- Rh2Co, (0001) surface slab, ~13 Å thick ({111} of the parent cubic lattice), outermost Rh replaced by Ir: DFT (PBEsol) density of states within about 0.2 eV of the Fermi level 1.273 states/eV per atom, spin polarisation near the Fermi level -21.40 %, largest spin moment on one atom 1.747 μB
- ZrPd5Ag2(100) slab [I4/mmm], thickness t = 6.0 Å: HSE12 density of states within about 0.2 eV of the Fermi level 0.285 states/eV per atom
- GdNiAl(10-10) slab [P-62m], thickness t = 5.9 Å: hybrid DFT (HSE06) density of states within about 0.2 eV of the Fermi level 0.505 states/eV per atom, spin polarisation near the Fermi level 22.50 %, largest spin moment on one atom 7.184 μB
- MgMnP(100) slab [P4/nmm], thickness t = 5.6 Å: DFT (r2SCAN) density of states within about 0.2 eV of the Fermi level 0.376 states/eV per atom, spin polarisation near the Fermi level -15.24 %, largest spin moment on one atom 3.737 μB
- ScZrPtPd, (110) surface slab, ca. 9 Å thick, outermost palladium exchanged for nickel: DFT (LDA) density of states within about 0.2 eV of the Fermi level 0.815 states/eV per atom
- Ti3CN2(001) slab [Cmcm], thickness t = 8.5 Å: DFT (PBEsol) density of states within about 0.2 eV of the Fermi level 0.313 states/eV per atom
- ScInO [R-3m]: hybrid DFT (HSE06) density of states within about 0.2 eV of the Fermi level 0.313 states/eV per atom
- Y3Co [Pnma], (100) surface, 3.4 Å film: DFT (r2SCAN) density of states within about 0.2 eV of the Fermi level 1.046 states/eV per atom
- V10Mo(001) slab [C2/m], thickness t = 5.6 Å: DFT (r2SCAN) density of states within about 0.2 eV of the Fermi level 1.304 states/eV per atom
- Pd2Zn5(100) slab [P4/mbm], thickness t = 13.1 Å: hybrid DFT (HSE06) density of states within about 0.2 eV of the Fermi level 0.306 states/eV per atom
- AgCuAu2Sn2(001) slab [Immm], thickness t = 6.8 Å: DFT (r2SCAN) (remark: doubtful) density of states within about 0.2 eV of the Fermi level 0.375 states/eV per atom
- SrRh2Al2(100) slab [P4/nmm], thickness t = 4.3 Å: DFT (PBEsol) density of states within about 0.2 eV of the Fermi level 0.695 states/eV per atom
- V5Si(010) slab [Cmmm], thickness t = 6.1 Å: MGGAC density of states within about 0.2 eV of the Fermi level 1.427 states/eV per atom
- MoRh(110) slab [P4/mmm], thickness t = 9.6 Å: hybrid DFT (HSE06) density of states within about 0.2 eV of the Fermi level 0.711 states/eV per atom
- Mg3Sc4Ru(110) slab [P4/mmm], thickness t = 4.5 Å: BEEF-vdW density of states within about 0.2 eV of the Fermi level 0.985 states/eV per atom
- SrMg2In6(100) slab [Immm], thickness t = 4.4 Å: WC density of states within about 0.2 eV of the Fermi level 0.314 states/eV per atom